Q: What does DFT-r2SCAN give for Zr3Ge2As [I-4m2, no. 119]?
A: The magnetic moment is 0.0 μB/atom.

Task: estimate the DFT-r2SCAN result for Ir5Pd2 [R-3m, no. 166].
Answer: magnetic moment 0.0 μB/atom

Task: estimate the DFT-r2SCAN result for V5S4 [I4/m].
Answer: magnetic moment 0.0 μB/atom

Q: What does DFT-r2SCAN give for Al4CO4 [Cmc2_1, no. 36]?
A: The magnetic moment is 0.0 μB/atom.

Task: estimate the r2SCAN+rVV10 result for BeSi3B21As3 [Cm, no. 8].
Answer: magnetic moment 0.0 μB/atom

Q: What does r2SCAN+rVV10 give for CuGaCl4 [P-42c, no. 112]?
A: The magnetic moment is 0.0 μB/atom.

Q: What does r2SCAN+rVV10 give for KBC7 [P-6m2, no. 187]?
A: The magnetic moment is 0.0 μB/atom.

Q: What does DFT-r2SCAN give for ZnAlON [P4_2/m, no. 84]?
A: The magnetic moment is 0.0 μB/atom.

Task: estimate the DFT-r2SCAN result for Na3ReO4(O2) [I4/mcm, no. 140].
Answer: magnetic moment 0.0 μB/atom

Q: What does DFT-r2SCAN give for Ac2Ti3O9 [P-3m1, no. 164]?
A: The magnetic moment is 0.0 μB/atom.

Task: estimate the r2SCANh result for RuNbO4 [P2_1/c, no. 14].
Answer: magnetic moment 0.0 μB/atom

Q: What does r2SCAN+rVV10 give for Cs2KIn4B4N4 [P-6m2, no. 187]?
A: The magnetic moment is 0.0 μB/atom.